Simulation summary

1. Ga2O3 in the amorphous phase, Ga atom (bonded to 5 O at 1.91 to 2.03 Å), quenched structure 6, no defects: LAK on r2SCAN geometries (remark: such values missed their lab check; a learned potential made the glass) quadrupole coupling C_Q of ⁷¹Ga 16.3 MHz
2. amorphous InGaZnO_x (In/Ga/Zn molar ratio 1/3/6), Ga atom (bonded to 4 O; 3.41 Å from the defect) at interstitial H (charge -1; as a hydroxyl; nearest metals Zn at 2.5 Å, Zn at 2.6 Å, In at 2.7 Å, In at 2.8 Å and In at 3.1 Å): LAK on r2SCAN geometries (remark: such values missed their lab check; a learned potential made the glass; metals trap two of the electrons, and in HSE06 such forms are almost never as stable as charge +1) quadrupole coupling C_Q of ⁷¹Ga -22.2 MHz
3. amorphous Ga-Zn oxide (Ga:Zn = 1:1), Ga atom (bonded to 4 O; 2.95 Å from the defect) at interstitial H (charge -1; as a hydroxyl; nearest metals Zn at 2.5 Å, Ga at 2.5 Å, Zn at 2.5 Å, Ga at 2.6 Å and Ga at 3.0 Å): LAK on r2SCAN geometries (remark: such values missed their lab check; a learned potential made the glass; metals trap two of the electrons; includes a lasting rearrangement of the glass) quadrupole coupling C_Q of ⁷¹Ga -16.7 MHz
4. amorphous InGaZnO_x (In/Ga/Zn molar ratio 2/3/1), Ga atom (bonded to 4 O; 2.76 Å from the defect) at an O vacancy (charge +2; the missing O was bonded to 1 In and 2 Ga; nearest metals Ga at 2.2 Å, In at 2.2 Å, Ga at 2.8 Å, Zn at 3.0 Å and In at 3.1 Å): r2SCAN (remark: such values missed their lab check; a learned potential made the glass) quadrupole coupling C_Q of ⁷¹Ga 27.0 MHz, field-gradient asymmetry η 0.48
5. amorphous In-Ga oxide (In:Ga = 3:1), Ga atom (bonded to 5 O at 1.87 to 2.07 Å), defect-free, quenched sample 5: r2SCAN with semicore states (remark: such values missed their lab check; a learned potential made the glass) quadrupole coupling C_Q of ⁷¹Ga -26.8 MHz
6. amorphous InGaZnO_x (In/Ga/Zn molar ratio 2/1/1), Ga atom (bonded to 5 O; to 4 O without the defect; 3.76 Å from the defect) at an O vacancy with one H 2.9 Å away (charge -1; as H on metal; the missing O was bonded to 2 In, 1 Ga and 1 Zn; the metals nearest to the vacant site are Ga at 1.6 Å, In at 1.9 Å, Zn at 2.3 Å, In at 2.3 Å and Zn at 3.0 Å): r2SCAN (remark: such values missed their lab check; a learned potential made the glass; it may ionize in a larger cell; metals trap two of the electrons, and in HSE06 such forms are almost never as stable as charge +1) quadrupole coupling C_Q of ⁷¹Ga 12.2 MHz, field-gradient asymmetry η 0.82
7. amorphous InGaZnO_x (In/Ga/Zn molar ratio 3/2/1), Ga atom (bonded to 4 O; to 5 O without the defect; 2.32 Å from the defect) at an O vacancy with one H 2.4 Å away (charge -1; as H on metal; the missing O was bonded to 1 In, 1 Ga and 2 Zn; the metals nearest to the vacant site are In at 1.7 Å, In at 1.9 Å, Ga at 2.5 Å, In at 2.5 Å and In at 3.4 Å): HSE06 on r2SCAN geometries (remark: such values missed their lab check; a learned potential made the glass; it may ionize in a larger cell; metals trap two of the electrons, and in HSE06 such forms are almost never as stable as charge +1) quadrupole coupling C_Q of ⁷¹Ga -22.9 MHz
8. amorphous InGaZnO_x (In/Ga/Zn molar ratio 1/4/1), Ga atom (bonded to 4 O at 1.81 to 1.92 Å) (the higher in coupling of 2 such), quenched structure 7, no defects: r2SCAN with semicore states (remark: such values missed their lab check; a learned potential made the glass) quadrupole coupling C_Q of ⁷¹Ga 16.7 MHz
9. amorphous In-Ga mixed oxide with a molar In-to-Ga ratio of 1:5, Ga atom (bonded to 4 O; 3.21 Å from the defect) at interstitial H (charge -1; as a hydroxyl; nearest metals Ga at 2.5 Å, Ga at 2.6 Å, Ga at 2.8 Å, Ga at 3.0 Å and Ga at 3.2 Å): LAK on r2SCAN geometries (remark: such values missed their lab check; a learned potential made the glass; metals trap two of the electrons, and in HSE06 such forms are almost never as stable as charge +1; includes a lasting rearrangement of the glass) quadrupole coupling C_Q of ⁷¹Ga -17.9 MHz
10. amorphous InGaZnO_x (In/Ga/Zn molar ratio 1/2/1), Ga atom (neighbours O at 1.86, 1.87 and 1.90 Å; H at 1.56 Å; nearest metal Ga at 2.99 Å; 1.56 Å from the defect) at interstitial H (charge -1; as H on metal; nearest metals Ga at 1.6 Å, Zn at 2.2 Å, Zn at 2.6 Å, Ga at 3.1 Å and Ga at 3.2 Å): r2SCAN (remark: such values missed their lab check; a learned potential made the glass; usually not the lowest form at this charge; includes a lasting rearrangement of the glass) quadrupole coupling C_Q of ⁷¹Ga -20.1 MHz, field-gradient asymmetry η 0.67
11. amorphous Ga-Zn oxide (Ga:Zn = 1:2), Ga atom (bonded to 4 O; 2.90 Å from the defect) at an O vacancy (charge +2; the missing O was bonded to 1 Ga and 2 Zn; nearest metals Zn at 2.3 Å, Zn at 2.6 Å, Ga at 2.9 Å, Zn at 3.1 Å and Zn at 3.1 Å): LAK on r2SCAN geometries (remark: such values missed their lab check; a learned potential made the glass) quadrupole coupling C_Q of ⁷¹Ga 26.9 MHz
12. amorphous InGaZnO_x (In/Ga/Zn molar ratio 1/3/2), Ga atom (bonded to 4 O; 3.80 Å from the defect) at an O vacancy with one H 3.9 Å away (charge -1; as H on metal; the missing O was bonded to 1 Ga and 3 Zn; the metals nearest to the vacant site are Ga at 1.6 Å, Zn at 1.6 Å, Ga at 2.0 Å, Ga at 3.2 Å and Ga at 3.3 Å): r2SCAN (remark: such values missed their lab check; a learned potential made the glass; it may ionize in a larger cell; metals trap two of the electrons, and in HSE06 such forms are almost never as stable as charge +1; the sign means little, as η is near 1) quadrupole coupling C_Q of ⁷¹Ga -17.0 MHz, field-gradient asymmetry η 0.98
13. amorphous In-Ga mixed oxide with a molar In-to-Ga ratio of 1:2, Ga atom (bonded to 4 O; 3.64 Å from the defect) at an O vacancy (charge 0; the missing O was bonded to 1 In and 2 Ga; nearest metals Ga at 1.2 Å, In at 2.2 Å, Ga at 2.6 Å, Ga at 2.8 Å and Ga at 3.5 Å): LAK on r2SCAN geometries (remark: such values missed their lab check; a learned potential made the glass) quadrupole coupling C_Q of ⁷¹Ga -20.7 MHz
14. amorphous Ga-Zn mixed oxide with a molar Ga-to-Zn ratio of 5:1, Ga atom (bonded to 4 O at 1.83 to 1.86 Å) (the higher in coupling of 2 such), quenched structure 6, no defects: LAK on r2SCAN geometries (remark: such values missed their lab check; a learned potential made the glass) quadrupole coupling C_Q of ⁷¹Ga 11.4 MHz
15. amorphous Ga-Zn oxide (Ga:Zn = 2:1), Ga atom (bonded to 4 O; 3.51 Å from the defect) at an O vacancy (charge 0; the missing O was bonded to 3 Ga; nearest metals Ga at 1.5 Å, Ga at 1.9 Å, Ga at 2.2 Å, Ga at 3.1 Å and Zn at 3.4 Å): HSE06 on r2SCAN geometries (remark: such values missed their lab check; a learned potential made the glass; includes a lasting rearrangement of the glass) quadrupole coupling C_Q of ⁷¹Ga -16.3 MHz
16. amorphous In-Ga-Zn oxide (In:Ga:Zn = 5:1:6), Ga atom (bonded to 4 O; 3.85 Å from the defect) at interstitial H (charge -1; as H on metal; nearest metals In at 1.9 Å, In at 2.1 Å, Zn at 2.7 Å, Zn at 2.9 Å and In at 3.1 Å): HSE06 on r2SCAN geometries (remark: such values missed their lab check; a learned potential made the glass; usually not the lowest form at this charge) quadrupole coupling C_Q of ⁷¹Ga 12.5 MHz
17. amorphous Ga-Zn mixed oxide with a molar Ga-to-Zn ratio of 1:5, Ga atom (bonded to 4 O; 2.37 Å from the defect) at an O vacancy holding one H (charge -1; as H on metal; the missing O was bonded to 1 Ga and 3 Zn; nearest metals Ga at 1.6 Å, Zn at 1.7 Å, Zn at 2.1 Å, Zn at 2.2 Å and Zn at 3.0 Å): r2SCAN (remark: such values missed their lab check; a learned potential made the glass; it may ionize in a larger cell; metals trap two of the electrons, and in HSE06 such forms are almost never as stable as charge +1) quadrupole coupling C_Q of ⁷¹Ga 16.7 MHz, field-gradient asymmetry η 0.21
18. amorphous In-Ga mixed oxide with a molar In-to-Ga ratio of 2:1, Ga atom (bonded to 5 O; 3.27 Å from the defect) at interstitial H (charge -1; as a hydroxyl; nearest metals Ga at 2.3 Å, Ga at 2.4 Å, In at 2.6 Å, In at 2.8 Å and Ga at 3.0 Å): LAK on r2SCAN geometries (remark: such values missed their lab check; a learned potential made the glass; it may ionize in a larger cell; metals trap two of the electrons, and in HSE06 such forms are almost never as stable as charge +1; includes a lasting rearrangement of the glass; the sign means little, as η is near 1) quadrupole coupling C_Q of ⁷¹Ga 8.0 MHz
19. amorphous InGaZnO_x (In/Ga/Zn molar ratio 3/1/1), Ga atom (with a share of the trapped electrons; neighbours O at 1.89, 1.91 and 1.95 Å; nearest metal In at 2.66 Å; 1.62 Å from the defect) at an O vacancy holding one H (charge -1; as H on metal; the missing O was bonded to 3 In and 1 Ga; nearest metals Ga at 1.6 Å, In at 1.8 Å, In at 2.3 Å, In at 2.7 Å and In at 3.4 Å): LAK on r2SCAN geometries (remark: such values missed their lab check; a learned potential made the glass; metals trap two of the electrons, and in HSE06 such forms are almost never as stable as charge +1) quadrupole coupling C_Q of ⁷¹Ga -21.6 MHz, field-gradient asymmetry η 0.80